First-principles data

* LuHf2Ru3Si3 (space group Ima2): r2SCAN+rVV10, from the Fermi surface mean intraband plasma frequency 2.71 eV
* CuAg3Al8 (space group P4/mmm): r2SCAN+rVV10, from the Fermi surface mean intraband plasma frequency 7.44 eV
* NaCa3N (space group P3m1): PBEsol, from the Fermi surface mean intraband plasma frequency 2.95 eV
* HfTaHg5Te (space group P4/nmm): r2SCAN+rVV10, from the Fermi surface mean intraband plasma frequency 3.18 eV
* Li5Al6H4 (space group R-3m): r2SCAN+rVV10, from the Fermi surface mean intraband plasma frequency 5.78 eV
* LaMg2NiIn2 (space group Cmcm): r2SCAN, from the Fermi surface mean intraband plasma frequency 3.80 eV
* Ta2CSb2 (space group P-3m1): r2SCAN+rVV10, from the Fermi surface mean intraband plasma frequency 5.33 eV
* KLuZn2Ge2 (space group P-3m1): r2SCAN, from the Fermi surface mean intraband plasma frequency 2.19 eV
* CsTi4Cu2Bi2 (space group P4/mmm): r2SCAN, from the Fermi surface mean intraband plasma frequency 2.44 eV
* InNb6Te8 (space group P-3): r2SCAN+rVV10, from the Fermi surface mean intraband plasma frequency 2.01 eV
* Y2Zn6Ge3 (space group P-62m): r2SCAN+rVV10, from the Fermi surface mean intraband plasma frequency 2.24 eV
* TaNb2Te4 (space group P21/m): r2SCAN+rVV10, from the Fermi surface mean intraband plasma frequency 1.74 eV